DFT results

PBEsol run on Sc3Pd2Ni (space group P-3m1) (remark: without LO-TO splitting) finished: top zone-centre optical mode = 253 cm-1
SevenNet-l3i5+D3(BJ) (machine-learned potential) run on InSbS3 (space group C2/m), 2D slab, N = 2 layers finished: cleavage energy E_cl = 0.35 J/m²
r2SCAN run on β′-molybdenum trioxide (space group P2_1/c), Mn substituting for Mo (4-fold site), 1/8 substitution (remark: doubtful: it includes the strain energy of another functional's geometry) finished: ΔE_sub = 4.95 eV
mBEEF run on CdSiSbAs (space group I2_12_12_1) finished: m_e* = 0.06 mₑ
PBEsol run on Ca5RhPd4 (space group P4/mmm), (101) slab, thickness t = 10.3 Å finished: theoretical VBM–CBM gap = 0.00 eV
PET-OMat-S (machine-learned potential) run on Zr6TeSe5 (space group P-62m) finished: polycrystalline transverse sound velocity = 3.232 km/s, Debye temperature from elastic constants = 388.4 K
r2SCAN run on RuPt4Cu2Al (space group P4/mmm), neutral Al-on-Cu antisite (next to 4 Al and 8 Pt), 32-atom cell finished: average DOS within approximately ±0.4 eV of the Fermi level = 0.849 states/eV per atom
vdW-DF-C09 run on Ti5Ge3 (space group Fmmm) finished: average DOS within approximately ±0.4 eV of the Fermi level = 1.052 states/eV per atom
WC run on lithium hexahydridoplatinate(IV) (space group Fm-3m), (111) slab, thickness t = 15.3 Å finished: electron affinity (EA) = 3.14 eV
HISS run on Nb3WMo2, (010) slab, ~8 Å slab cut parallel to {100} of the tetragonal parent structure, with Re occupying the outermost Mo sites finished: theoretical VBM–CBM gap = 0.00 eV
PBEsol run on ordered Cd0.8Zn0.2S (space group Imm2), (100) slab, thickness t = 4.0 Å finished: E_vac − E_VBM = 5.99 eV
PET-OMat-S (machine-learned potential) run on MgRh2Zn2 (space group P4/mbm) finished: VRH shear modulus G = 48.99 GPa, polycrystalline Young's modulus (Hill) = 130.7 GPa, c11 = 169.3 GPa, c12 = 115.6 GPa, c13 = 100.7 GPa, c33 = 212.7 GPa
PBEsol run on nickel cobaltite (space group I4_1/amd) finished: average DOS within approximately ±0.4 eV of the Fermi level = 0.619 states/eV per atom, spin polarization near the Fermi level = -55.27 %, maximum site-projected spin moment = 1.211 μB
EV93 run on CsKPdH4 (space group I-4m2), neutral H interstitial, 56-atom cell finished: total spin moment per cell = 1 μB, maximum site-projected spin moment = 0.350 μB
HSE06 run on MoVSe2Te2 (space group P3m1), Sb substituting for Mo, 1 in 4 finished: average DOS within approximately ±0.4 eV of the Fermi level = 0.244 states/eV per atom, spin polarization near the Fermi level = -15.88 %, total spin moment per cell = 7.014 μB, maximum site-projected spin moment = 1.631 μB
HSE06 run on TiTa2Nb2 (space group C2/m), (100) slab, thickness t = 20.0 Å finished: WF = 3.78 eV
PBEsol run on Mg5Zn (space group R32) finished: volume per atom = 20.7 Å³/atom
r2SCAN+D3(BJ) run on Zr2TaSe6 (space group R-3) finished: theoretical VBM–CBM gap = 0.00 eV
PBEsol run on SrMgPtGa2 (space group Imm2), (100) slab, thickness t = 8.7 Å finished: average DOS within approximately ±0.2 eV of the Fermi level = 0.680 states/eV per atom
HSE06 run on LaNi2Al5 (space group Immm), (010) slab, thickness t = 7.0 Å finished: theoretical VBM–CBM gap = 0.00 eV
r2SCAN run on MnFeCo2Ni4 (space group P4mm), Au substituting for Ni (next to 4 Co, 4 Fe and 4 Ni), 1/16 substitution finished: average DOS within approximately ±0.4 eV of the Fermi level = 0.697 states/eV per atom, spin polarization near the Fermi level = -54.14 %, total spin moment per cell = 49.98 μB, maximum site-projected spin moment = 3.579 μB
r2SCAN run on Sc3InN4 (space group I4/mmm), Si substituting for In, 1 in 4 (remark: doubtful) finished: total spin moment per cell = 0.333 μB, maximum site-projected spin moment = 0.049 μB
PBEsol run on LuScGe2 (space group Pm) finished: volume per atom = 19.5 Å³/atom
SevenNet-0 (machine-learned potential) run on Hf4Zr3C2N5 (space group I4mm) finished: VRH shear modulus G = 115.4 GPa, polycrystalline Young's modulus (Hill) = 300.3 GPa, c11 = 395.9 GPa, c12 = 212.6 GPa, c13 = 141.7 GPa, c33 = 480.9 GPa